First-principles data

crystal  space group  system  functional  remark  result
amorphous Ru50Ta50 with one Ru atom replaced by Pt  -  mean over sites  RPBE on r2SCAN geometries  not checked against measurements; a learned potential made the glass; only 2 sites gave a value; sites were chosen for an easy hop of the host's atom  dopant–vacancy pair binding energy, adjacent Ru vacancy, positive if attractive 0.16 eV; activation barrier for a jump into an adjacent vacant Ru site 0.69 eV
the reaction SiH3CH3* → CH3* + SiH3* on Si-terminated NbSi2(10-12) precovered with 6.5 Br per nm²  -  1.53 nm² cell  rev-vdW-DF2  not checked against measurements; the surface itself rearranges; an adsorbed state may be short-lived  reaction energy relative to isolated adsorbed species, without coadsorbate interactions 0.17 eV
isolated Ir adatom at the B-type step (triangular microfacet) on Pd(111)  -  -  RPBE  the adatom is metastable, as it's lower once it enters or rearranges the surface; the slab's magnetism may be an artefact  energy at the lower step edge relative to the terrace -1.070 eV
monoclinic (P21/c) HfO2 with Y on 6.25% of the cation sites and compensating vacancies on 1.56% of the O sites  -  clamped to the polar phase's (111) plane at +1% biaxial strain, in its own lowest orientation, one quasi-random Hf30Y2O63 cell  DFT-LDA  not checked against measurements  calculated VBM–CBM gap (counting any defect levels) 3.40 eV
gas-phase ion-pair formation e⁻ + Te(SMe)2 → Te(SMe)⁻ + SMe⁺ (rearranged) + e⁻  -  -  CCSD(T)//ωB97X-D3(BJ)  not checked against measurements  thermochemical onset at 0 K 8.02 eV
hexagonal boron nitride  -  Be substitutional on B neighboring a vacancy on the B sublattice, at the measured lattice, charge -1, spin 1/2, about C1 symmetry, nucleus: B with 3 N at 1.39 to 1.45 Å, 1.39 Å from the atom with the most spin  HSE  in a test radical the isotropic part was over 25% off the all-electron value  ¹¹B Fermi contact term A_iso -13.2 MHz; axial part b of the boron-11 hyperfine tensor (where A∥ = a + 2b) 6.84 MHz
reactant-side complex (gas-phase protolysis, Mo(OH)2Cl3 + H2O → Mo(OH)3Cl2 + HCl)  -  doublet  r2SCAN-D4//ωB97X-D3(BJ)  not checked against measurements  298 K enthalpy referenced to the isolated reactants -62.7 kJ mol⁻¹
OH⁻-induced splitting of Si(OSiH3)F2-OSiH3 (SiO2 model cluster) at its Si–O bond under aqueous conditions  -  2 further explicit waters, etchant at 1 mol/L, associative path  PBE0-D3(BJ)/SMD//B3LYP-D4  this method missed its lab check  Gibbs energy of activation at 25 °C taken as the largest increase from the reactants or any preceding minimum 56.3 kJ mol⁻¹; log10 of the Eyring rate constant per bond (s⁻¹) at 25 °C and 1 M etchant 2.9
amorphous multicomponent oxide with In, Ga and Zn cations in a mole ratio of 2:1:3  -  Zn atom (neighbours O at 1.94, 1.98 and 2.01 Å; H at 1.67 Å; nearest metal Zn at 2.79 Å; 1.67 Å from the defect) at an O vacancy holding one H (charge +1; as H on metal; the missing O was bonded to 1 In and 2 Zn; nearest metals Zn at 1.8 Å, In at 2.0 Å, Zn at 2.6 Å, Zn at 3.4 Å and Zn at 3.4 Å)  r²SCAN  such values missed their lab check; a learned potential made the glass  C_Q(⁶⁷Zn) 24.6 MHz; electric-field-gradient (EFG) asymmetry η 0.16
Mo (molybdenum)  Im-3m, No. 229  unsupported nanowire of diameter 0.42 nm with its axis along [110], made, 4 atoms per repeat  RPBE on rescaled r2SCAN geometries  -  g(E_F), electronic density of states per atom at the Fermi level 0.963 states/(eV atom)
β-Si3N4(0001) with 6.0 NH2 and 6.0 NH per nm²  -  band of the skeletal bend at C bonded to Mo and O (mixed with the skeletal bend at Mo bonded to five C and N; one mode per cell) at the reacting site after the step Mo(CO)6 → Mo(CO)5* + CO, 1.5 nm² cell  GGA-PBEsol  such values missed their lab check in r2SCAN+rVV10; the product may have lower forms  harmonic normal-mode frequency 476 cm^-1
WSi2 (tungsten silicide)  I4/mmm, No. 139  freestanding 3.12 nm (001) film, 24 atomic layers, both faces Si-terminated and cut 1.29 Å above the next W layer, 300 K, current along [010]  PBEsol + non-self-consistent spin-orbit coupling on rescaled r2SCAN geometries  not checked against measurements  ballistic-limit G/W 8.44 G₀/nm; Sharvin conductance per unit area 0.210 ×10¹⁵ S/m²; ballistic conductance per unit area normalised by its bulk value 1.60; fraction of bulk conductivity at the same constant scattering time 1.10
O vacancy with 2 added H atoms near the amorphous La2O3/amorphous SiO2 interface  -  1.6 Å into the amorphous SiO2 from interface 1  HSE  one site in one model; a nearby site is lower; a lower state of another sort isn't counted; not checked against measurements  total binding energy with respect to 2 isolated H atoms (positive = stable), with the charge state held at +1 4.58 eV
Ir(acac)3 adsorbed on Ir(111) precovered with 3.1 C2H5 per nm²  -  1.61 nm² cell, acac: acetylacetonate  RPBE//rev-vdW-DF2  the same calculation in rev-vdW-DF2 missed its lab check on clean surfaces  E_ads (negative if bound) 3.05 eV; change in adsorption energy relative to the clean surface (positive = weaker binding) 1.53 eV
α-cristobalite SiO2(101) with 4.9 single silanols per nm²  -  surface O atom (bonded to H and Si, and to Hf of the adsorbate; donating an H bond to O; 0.1 Å above the adsorbate-free surface's top heavy atom) beside the adsorbed product of the step O-Hf(NEtMe)3* + O → O-HfO(NEtMe)2* + NEtMe (earlier: Hf(NEtMe)4 binds at O-H and loses NEtMe as HNEtMe), coverage 0.61 per nm²  r2SCAN on r2SCAN+rVV10 geometries  the product may have lower forms  atoms-in-molecules (AIM) charge on O in the ground state -1.50 e; final-state partial charge on O from Bader analysis, including the charge of the core hole -0.90 e
rock salt AlN with P on 8.33% of the anion sites  -  stress-free, Al48P4N44 cell  r2SCAN+rVV10  -  mean atomic charge of Al from Bader analysis 2.52 e; mean atomic charge of N from Bader analysis -2.53 e; mean atomic charge of P from Bader analysis -2.44 e
gaseous As(OH)(OiPr)2  -  name: hydroxydiisopropoxyarsine  ωB97M-V//ωB97X-D3(BJ)  -  energy of the optimised cation relative to the vertically ionised molecule -0.74 eV
diamond(111), with one H on each top C atom  -  etch step (*C)3CH + Br(g) → (*C)3C• + HBr(g) (Br• taking H), 0.88 nm² cell  rev-vdW-DF2//r2SCAN+rVV10  not checked against measurements; without the halogen atom's spin-orbit coupling  E_rxn, isolated reactants to isolated products 0.44 eV
the reactant complex of the gas-phase abstraction Nb(CH3O)5 + O → Nb(CH3O)4(HCHO) + OH  -  triplet  ωB97X-D3(BJ)  -  entropy relative to the separated reactants at 298 K and 1 bar -119.4 J/(mol K); niobium–oxygen interatomic distance for the additional bond joining the reactants 2.05 Å; Nb-O Mayer bond order (extra bond between the reactants) 0.69; oxygen–oxygen distance for the additional bond joining the two reactants 2.19 Å; MBO(O–O) for the extra bond between the two reactants 0.27; net charge of the first reactant fragment from Hirshfeld population analysis 0.19 e
glassy Ga2O3  -  O atom (bonded to 3 Ga; 3.42 Å from the defect) at interstitial H (charge -1; as a hydroxyl; nearest metals Ga at 2.4 Å, Ga at 2.4 Å, Ga at 2.5 Å, Ga at 3.0 Å and Ga at 3.2 Å)  r²SCAN  such values missed their lab check; a learned potential made the glass; metals trap two of the electrons  nuclear quadrupole coupling constant C_Q of ¹⁷O 5.03 MHz; electric-field-gradient (EFG) asymmetry η 0.61
GaAs (gallium monoarsenide)  -  interstitial N atom, in its lowest form at each charge  HSE  -  change in defect formation energy at -1.5% volumetric strain under hydrostatic deformation, charge state 0 75 meV; change in defect formation energy at +1.5% volumetric strain under hydrostatic deformation, charge state 0 -73 meV; formation energy shift for q = 0 under -2% in-plane biaxial strain on (001), energetically preferred orientation -149 meV; formation energy shift for q = 0 under +2% in-plane biaxial strain on (001), energetically preferred orientation -246 meV; change in defect formation energy at -1% strain under uniaxial stress along [110] for charge state 0, most favorable orientation -85 meV; change in defect formation energy at +1% strain under uniaxial stress along [110] for charge state 0, most favorable orientation -59 meV
GaN (gallium mononitride)  -  B substitutional on Ga neighboring a B substitutional on Ga, charge +1, C1 symmetry, atom: the defect's B with the longer distance to its nearest N, with 4 N as neighbours  r²SCAN  further local modes may be missing  maximum eigenvalue of the atom's 3×3 on-site Hessian block (all other atoms frozen) 19.7 eV/Å²; middle eigenvalue of the on-site force-constant matrix with all other atoms held fixed 16.5 eV/Å²; minimum principal value of the onsite force-constant tensor Φ_ii (all other atoms clamped) 14.5 eV/Å²
SiH3Cl(a) → SiH2Cl(a) + H(a) on Si-terminated CoSi2(111) predosed to a coverage of 9.9 Cl atoms/nm²  -  1.12 nm² cell  RPBE//rev-vdW-DF2  the layer has a lower arrangement that the search missed; the surface itself rearranges; the layer rearranges into a higher form than its reference, and a lower one may exist; may include a further rebuilding of the surface; DFT didn't follow the whole path  transition-state energy relative to the gas-phase reactant 2.31 eV
amorphous In-Ga-Zn oxide (In:Ga:Zn = 1:3:2)  -  Zn atom (neighbours O at 1.91, 2.01 and 2.05 Å; H at 1.64 Å; nearest metal Ga at 3.00 Å; 1.64 Å from the defect) at an O vacancy with one H 2.1 Å away (charge -1; as H on metal; the missing O was bonded to 1 In, 1 Ga and 1 Zn; the metals nearest to the vacant site are Zn at 1.5 Å, Ga at 1.6 Å, In at 2.4 Å, Ga at 3.1 Å and Zn at 3.3 Å)  LAK on r2SCAN geometries  such values missed their lab check; a learned potential made the glass; the structure isn't a minimum in HSE06; metals trap two of the electrons, and in HSE06 such forms are almost never as stable as charge +1  C_Q(⁶⁷Zn) -23.5 MHz; electric-field-gradient (EFG) asymmetry η 0.69
breaking of the Si–O bond (SiF2-O in ring SiF2O(SiH2O)3, cluster model of SiO2) by H3PO4 in aqueous solution  -  3 further explicit waters, etchant at 1 mol/L, associative path  ωB97M-V/SMD//B3LYP-D4  this method missed its lab check; a structure keeps a stray imaginary mode  TS2 free energy referenced to the free reactants (H-transfer step, T = 25 °C) 56.7 kJ mol⁻¹
HfZrO4 (hafnium zirconate)  Pc, No. 7  La substitutional on Hf neighboring a W substitutional on Hf, an ordered alloy, in its lowest form at each charge  HSE  the supercell may bias an open shell's anisotropy; not checked against measurements  lowest principal value of the defect elastic dipole, q = -1, Fermi energy at the valence-band maximum (expansion positive) 12.0 eV; elastic dipole tensor, middle principal component, q = -1, E_F at VBM, positive if the defect expands the lattice 15.5 eV; elastic dipole tensor, max. principal value (q = -1, E_F at VBM, > 0 for expansion) 21.5 eV
W (wolfram)  Pm-3n, No. 223  vacancy-mediated Os diffusion, on W's site, paired with a vacancy of W  PBEsol on r2SCAN geometries  the same calculation in r2SCAN missed its lab check on differences between solutes  diffusion activation energy at the equilibrium vacancy concentration 7.03 eV; E_a for diffusion at constant c_v 3.27 eV
FePd (iron palladium)  P4/mmm, No. 123  (001) surface plane, L10 structure, 18.6 Å slab, relaxed in the 1×1 cell, cut between atomic planes 1.86 Å apart, with Fe outermost on one side and Pd on the other, on the side cut with Pd outermost, for the outermost Pd atom  GGA-PBEsol  -  out-of-plane displacement Δz from the bulk site (positive outward) -0.07 Å; magnitude of the lateral shift from the unrelaxed bulk position 0.00 Å; partial charge from Bader analysis -0.30 e; minimum Pd-Fe distance 2.594 Å; atomic magnetic moment 0.32 μB
TaN (tantalum(III) nitride)  P-6m2, No. 187  freestanding 0.72 nm (0001) film, 5 atomic layers, both faces Ta-terminated, with 6.7 F atoms/nm² adsorbed in an ordered layer on the top face, 300 K, current along [11-20]  PBEsol on rescaled r2SCAN geometries  not checked against measurements; functionals differ widely on its moments  G_ball/W (ΔE_F = -0.2 eV) 6.27 G₀/nm; G_ball/W (ΔE_F = -0.1 eV) 5.44 G₀/nm; G_ball/W (ΔE_F = +0.1 eV) 3.90 G₀/nm; G_ball/W (ΔE_F = +0.2 eV) 3.34 G₀/nm
gaseous Mo(CO)5(SMe2)  -  name: pentacarbonyl(dimethyl sulfide)molybdenum  ωB97M-V//ωB97X-D3(BJ)  -  carbon 2p content of the orbital containing the added electron in the fragmented negative ion 45 %; molybdenum 4d content of the orbital containing the added electron in the fragmented negative ion 21 %; oxygen 2p content of the orbital containing the added electron in the fragmented negative ion 18 %; fraction of the fragmented anion's excess-electron orbital lying outside the occupied free-atom shells 8 %; RMS radius of the excess-electron orbital in the fragmented anion 2.2 Å
amorphous multicomponent oxide with In, Ga and Zn cations in a mole ratio of 2:3:1  -  O atom (bonded to 3 Ga; 2.87 Å from the defect) at interstitial H (charge -1; as H on metal; nearest metals Ga at 1.5 Å, Ga at 2.4 Å, Ga at 2.8 Å, Ga at 3.1 Å and Ga at 3.3 Å)  r²SCAN  not checked against measurements; a learned potential made the glass; usually not the lowest form at this charge; includes a lasting rearrangement of the glass; without the cell's charged background, about 0.2 eV higher per unit of positive charge; with the core hole its sign may differ  O 1s binding energy shift in the initial-state approximation, relative to the O mean in the pristine film 0.44 eV; change in the atom's initial-state O 1s binding energy on introducing the defect -0.34 eV
ZnInGaO4 (IGZO)  R3m, No. 160  Fe substitutional on Ga, ordered model, neutral, 5 unpaired electrons, 1e20 defects/cm³  PBEsol (partly with r2SCAN force constants) + T-matrix and Boltzmann transport  the same calculation in r2SCAN missed its lab check; leaves out scattering by the defect's spin or reorientation; the real, disordered material conducts heat much less well  ⟨τ_ph-def⁻¹⟩ at 2 THz 0.31 ns⁻¹